Computed values

Formula	Space group	Case	Theory	Result	measured
MgCd2ZnS4	Cm	-	DFT (PBEsol)	electron effective mass m* 0.17 m₀	-
BiSbSeTe2	R3m	2D form, 3-layer-thick film	DFT (LDA)	theoretical minimum vertical band gap 0.268 eV	-
C40 tantalum disilicide(0001) slab	P6_222	film 6.6 angstroms in thickness	vdW-DF-cx	theoretical energy gap 0.0 eV	bulk TaSi2 (P6222): band gap 0 eV (a metal, no gap)
HgP4(010) slab	P2_1/c	film 10.4 angstroms in thickness	DFT (LDA)	theoretical minimum vertical band gap 0.429 eV	-
vacancy-ordered double perovskite Rb2WCl6	-	neutral V_Cl, 36-atom cell, chemical potentials of the pure elements	SevenNet-0 (machine-learned potential)	formation enthalpy 2.3 eV	-
zinc-blende CdS	F-43m	(110) surface, 4.2 Å film	HSE06@PBE	ionisation energy 6.7 eV	CdS (phase not stated): ionisation energy 6.7 eV (single crystal, (110) face, 1x1 surface)
HfGeSi4N8	P1	-	HSE06@PBE	theoretical energy gap 3.9 eV	-
InGaSe2	R3m	sheet, 2 layers	DFT (LDA)	electron effective mass m* 0.13 m₀	-